DFT results

Compound & Space group & Method & net magnetization [μB per atom] \\
\hline
GeIr2O7 & Pnna & r2SCAN+rVV10 & 0.00 \\
HgMnS2 & R3m & r²SCAN & 0.00 \\